Calculated properties

At the r2SCAN+rVV10 shifted to the HSE06 gap level, monoclinic BHSe (C2/m, no. 12) shows a principal index of refraction at λ = 589 nm with vibration direction 33° from c of 2.00, a principal refractive index at 589 nm (33° from a) of 2.19 and a n_b(589 nm) of 2.41.
According to r2SCAN, Nb3Sb(PO4)6 (Pc) has a volume per atom of 14 Å³ per atom.